Simulation summary

MACE-MPA-0 (machine-learned potential) gives SrMg2Sb2O8 (space group R-3) a formation energy per atom of -2.1 eV per atom.
rMS-RPBEl gives Ca2LaSc (space group P4mm) a formation energy per atom of 0.1 eV per atom.
DFT-PBEsol gives ZrAu2Al (space group P6_3/mmc) a formation energy per atom of -0.6 eV per atom.
r²SCAN+D3(BJ) predicts that Ag4SiGeTe6 (space group Cm) (remark: doubtful: it includes the strain energy of another functional's geometry) has a formation energy per atom of 0.0 eV per atom.
optB88-vdW gives Ba2CuO3 (space group Immm) a formation energy per atom of -2.4 eV per atom.
WC gives NaGaSe2 (space group I4/mcm) a formation energy per atom of -0.9 eV per atom.
DFT-HSE06 predicts that Ta2VCrCo2 (space group C2/m) has a formation energy per atom of 0.2 eV per atom.
PET-OMAD-S (machine-learned potential) gives Nb3Mo2Rh (space group P4/mmm) a formation energy per atom of -0.2 eV per atom.